First-principles data

Compound, Space group, Case, experiment, Method, Result
BaMn2Ru4O11, "C2/c, No. 15", "double counting: fixed, bands: pbesol, kelvin: 600", -, PBEsol+DMFT at 600 K with a fixed double counting, relative DMFT spectral weight of the magnetic ions at the poorer gap edge (taken as 0 for no gap or a gap set by a wide band) 0.00 %
Ta2WRe, Fm-3m, -, -, "r²SCAN+DMFT at 600 K with a fixed double counting, paramagnetic", energy gap from paramagnetic DMFT 0.0 eV; mass enhancement m*/m from DFT+DMFT 1.06; DMFT instantaneous local magnetic moment 1.674 μ_B; long-time μ_loc (DMFT) 0.04 μ_B
hexahydroborite (Ca[B(OH)4]2·2H2O), -, -, -, r²SCAN+rVV10, bulk modulus B 39 GPa
Ca2In(112), "Pnma, No. 62", -, -, r2SCAN, surface formation energy 0.7 J m⁻²
CaMn2F6, "P4_2/mnm, No. 136", -, -, r²SCAN+U, cell volume per atom 14 Å³/atom
Y2MnFeO6, "P2_1/c, No. 14", -, -, r2SCAN, net magnetization 0.4 μ_B/atom
β-tellurium(I) iodide, -, -, -, r²SCAN+rVV10, bulk modulus B 15 GPa
2H-silver aluminium oxide, -, -, "AgAlO2 (β, cristobalite type): band gap = 2.95 eV", DD-r²SCANH with spin-orbit coupling, calculated band-gap energy 3.4 eV